## In2IBr in Amm2, 1 + 1 superlattice
PBEsol results
avg. distance from Br to its 5 NNs: 3.266 Å